According to r2SCAN+U, a trigonal SrCaVF6(10-10) slab in P-31c (outermost layer VF2 (out of CaVF2), subsurface 2 F, Ca (out of CaVF2) and 2 F, from the bulk band edges) has an electron affinity of 0.93 eV.
At the DD-RSH-CAM level, Bi_i in monoclinic Bi2MgO4 in C2/m shows a transition level above valence band (+3/-1) of 3.10 eV and a transition level below conduction band (+3/-1) of 0.97 eV.
According to HSE06, the Cl_S–Nb_Mo complex in 2H-molybdenum disulfide has a net spin moment (charge 0) of 0 μB and a net spin moment (charge -1) of 1 μB.
According to r2SCAN, an orthorhombic Ba3Sr4O7(107) slab in Immm (outermost layer O, subsurface Ba3Sr4O5) has a surface energy of 0.48 J/m².
At the r2SCAN with HSE06 band edges level, N_O in barytocalcite barium calcium carbonate (site 4f at 0.35 0.54 0.11, in the growth that favours it most) shows a formation energy with Fermi level in mid gap of 1.95 eV.
At the HSE06 level, In_Cd in rhombohedral ordered Mg0.5Cd0.5Se in R3m (remark: further charges may be stable) shows a transition level above valence band (+1/0) of 2.27 eV and a transition level below conduction band (+1/0) of 0.04 eV.
According to r2SCAN, a hexagonal tungsten disilicide(10-11) slab in P6_222 (outermost layer a half-occupied layer of Si, subsurface Si, from the bulk band edges) has an electron affinity of 4.17 eV.
According to r2SCAN with HSE06 band edges, Li_Zn in double perovskite La2ZnPtO6 (remark: further charges may be stable) has an emission width at 300 K (electron capture at charge 0) of 0.51 eV.
According to r2SCAN with HSE06 band edges, N on Si's site in Ba3CaSi2 in Ibam (remark: further charges may be stable) has a unpaired electrons (charge 0) of 1.
At the r2SCAN level, the (02-21) surface of Cr5Al8 in R3m (ending in 2 Cr over 2 Al) shows a work function of 4.01 eV.
According to HSE06, the B_Si–N_O complex in orthorhombic disilicon dinitride oxide in Cmc2_1 (remark: shallow levels aren't counted) has a highest stable charge of 2 e and a lowest stable charge of -2 e.
At the HSE06 level, C_P in monoclinic Ca3Ge2P4 in P2_1/c (site 4e at 0.04 0.69 0.22) (remark: further charges may be stable) shows a transition level above valence band (+1/0) of 0.10 eV, a transition level below conduction band (+1/0) of 1.27 eV, a transition level above valence band (0/-1) of 0.14 eV and a transition level below conduction band (0/-1) of 1.23 eV.